According to BEEF-vdW, Ni2CoAgIn2 [Amm2] (with the lattice vectors of Ni2AuAgIn2) has a DOS within ~0.2 eV of E_F of 0.793 states/eV per atom, a spin polarization near the Fermi level of -37.06 % and a largest atomic spin magnetic moment of 1.857 μ_B.

At the GGA-PBEsol level, MnPt2PdCo2 [P4mm] shows a DOS within ~0.2 eV of E_F of 1.211 states/eV per atom, a largest atomic spin magnetic moment of 2.856 μ_B and an orbital moment m_orb of the most strongly magnetic element of 0.007 μ_B.

According to WC, Rh2CoAl4 [P4/mmm] has a DOS within ~0.2 eV of E_F of 0.481 states/eV per atom.

According to r2SCAN-L, W2Nb3Ni [Pmmm] has a DOS within ~0.2 eV of E_F of 0.876 states/eV per atom.

At the r2SCAN+SOC level, Ti3Mo5 [P4/mmm] (under biaxial strain of +1.2% in the (110) plane) shows a DOS within ~0.2 eV of E_F of 1.058 states/eV per atom, an E_strained − E_unstrained of 3.373 meV per atom and a mean in-plane normal stress in the tension-positive convention of 2.626 GPa.

According to PBEsol+SOC, Ru3Ge [Fm-3m] (with the lattice vectors of Co3Ge) has a DOS within ~0.2 eV of E_F of 1.306 states/eV per atom.

According to r2SCAN-L, A15 Zr3Sn has a DOS within ~0.2 eV of E_F of 1.425 states/eV per atom.

According to WC, SnSeTe [C2/m] (+1% biaxial strain in the (100) plane) (remark: doubtful: the average over energy may be far from the value at the Fermi level itself, and can even change the other way) has a DOS within ~0.2 eV of E_F of 0.452 states/eV per atom.

According to BLYP, eta2-AlCu (under biaxial strain of +2.25% in the (001) plane) has a DOS within ~0.2 eV of E_F of 0.227 states/eV per atom and a mean in-plane normal stress in the tension-positive convention of 4.042 GPa.

According to LDA, V2TiSi2C5 [P3m1] (remark: doubtful: the average over energy may be far from the value at the Fermi level itself, and can even change the other way) has a DOS within ~0.2 eV of E_F of 0.475 states/eV per atom.

At the r²SCAN level, Sc2NiVO6 [R3] shows a DOS within ~0.2 eV of E_F of 0.424 states/eV per atom and a spin polarization near the Fermi level of 100 %.

At the r²SCAN level, FeCoPt2Ni2 [P-6m2] (at 4 GPa) shows a DOS within ~0.2 eV of E_F of 0.645 states/eV per atom, a spin polarization near the Fermi level of -57.11 % and a largest atomic spin magnetic moment of 3.207 μ_B.

According to mBEEF, ScInSeTe2 [R-3m] has a DOS within ~0.2 eV of E_F of 0.158 states/eV per atom.

According to r²SCAN, MoRu3Ni2 [Amm2] (uniaxial strain ε = -2% along [100]) has a DOS within ~0.2 eV of E_F of 0.983 states/eV per atom, an E_strained − E_unstrained of 6.885 meV per atom and a uniaxial stress (tension positive) of -8.388 GPa.

At the rev-vdW-DF2 level, Pt2ZnPb2 [P-3m1] shows a DOS within ~0.2 eV of E_F of 0.435 states/eV per atom.

At the HISS+SOC level, Sc3Pd2Ga4 [P-6] shows a DOS within ~0.2 eV of E_F of 0.226 states/eV per atom.

According to LDA, TaPt [Pm-3m] has a DOS within ~0.2 eV of E_F of 1.322 states/eV per atom and a mean Fermi velocity ⟨v_F⟩ of 4.709 10⁵ m/s.

According to GGA-PBEsol, Sc3In5 [Cmmm] has a DOS within ~0.2 eV of E_F of 0.576 states/eV per atom, an arithmetic mean of the Voigt and Reuss shear moduli of 39.27 GPa, a Young's modulus (Voigt–Reuss–Hill average) of 99.48 GPa, a polycrystalline Poisson's ratio ν (Hill average) of 0.267, a polycrystalline P-wave velocity of 4.281 km/s and a transverse acoustic velocity v_T in polycrystalline form of 2.415 km/s.

According to optB88-vdW+SOC, HfCrAl6 [P4/mmm] has a DOS within ~0.2 eV of E_F of 0.408 states/eV per atom, a largest atomic spin magnetic moment of 1.779 μ_B and a highest atom-resolved orbital moment m_L in absolute value of 0.003 μ_B.

According to rMS-RPBEl, Ga3PAs2 [P-3m1] (with the lattice vectors of In3PAs2) has a DOS within ~0.2 eV of E_F of 0.621 states/eV per atom.

According to r²SCAN, YCuPb [P63/mmc] has a DOS within ~0.2 eV of E_F of 0.290 states/eV per atom.

At the WC level, Ta5Ru [C2/m] shows a DOS within ~0.2 eV of E_F of 0.698 states/eV per atom.

According to LDA (VWN), triiron silicide [Fm-3m] (uniaxial strain ε = -2.4% along [001]) has a DOS within ~0.2 eV of E_F of 1.054 states/eV per atom, a mean Fermi velocity ⟨v_F⟩ of 1.755 10⁵ m/s, a spin polarization near the Fermi level of 32.62 % and a largest atomic spin magnetic moment of 2.386 μ_B. As measured, unstrained Fe3Si (DO3, Fm-3m) has an ordered moment of 2.3 μB (for Fe, B site, neutron diffraction).

At the PBEsol+SOC level, PuRh2Si2 [I4/mmm] (under biaxial strain of +3% in the (100) plane, other dimensions fixed) (remark: not the ground state) shows a DOS within ~0.2 eV of E_F of 1.571 states/eV per atom, a largest atomic spin magnetic moment of 4.640 μ_B and a highest atom-resolved orbital moment m_L in absolute value of 2.651 μ_B.